Ba<sub>4</sub>Zr<sub>3</sub>TiO<sub>12</sub> (space group I4mm), neutral Ba vacancy (VBa) by r2SCAN with the RPA's correction => RPA-corrected barium vacancy formation energy 9.72 eV